formula & symmetry & theory & computed E$_{gap}$ [eV] \\
\hline
AgAlGe2As4 & I-4 & HSE06 & 0.60 \\
Li$_{2}$CaNb$_{4}$O$_{8}$ & P$\bar{6}$2m & HSE06 & 2.16 \\